Compound	Space group	Theory	Remark	Elastic stiffness coefficient c11 [GPa]	Elastic stiffness coefficient c12 [GPa]	Elastic stiffness coefficient c13 [GPa]	Elastic stiffness coefficient c33 [GPa]	Elastic stiffness coefficient c44 [GPa]
Zn₂C	#164	DFT-PBEsol	doubtful: the cell is unstable against strain in DFT	179.1	42.68	55.41	88.78	-20.69